First-principles data

Compound, Symmetry, Method, Remark, Mixing enthalpy with respect to Pmn21 GaAlN2 and Pmn21 BAlN2 [meV/atom]
GaBAl2N4, Pm, DFT-PBEsol, doubtful: the cell and its end members may not have kept one structure, 61.99